First-principles data

Q: What does HISS give for O_i point defect near the SiO2-on-Si3N4 interface (within amorphous Si3N4, 1.5 Å off interface 2, attached to 3 Si in charge state q = +2, to 2 Si in charge state q = -2) (remark: one site in one model; the defect moves or rebonds away from this site; its depth differs with its charge; the same calculation in HSE06 missed its lab check)?
A: The defect level (0/-2) above E_V of a-Si3N4 is 2.59 eV.

Q: What does HSE give for V_Al near the Si3N4/Al0.25Ga0.75N interface on the polar faces of Al0.25Ga0.75N (5.8 Å deep in Al0.25Ga0.75N, measured from interface 1 (metal-polar (0001) face of Al0.25Ga0.75N against Si3N4), 4 N neighbours) (remark: one site in one model; the defect moves or rebonds away from this site; this method missed its lab check)?
A: The defect level (+3/0) above E_V of a-Si3N4 is 0.26 eV and the depth of the (+3/0) defect level below the conduction band edge of amorphous Si3N4 is 4.19 eV.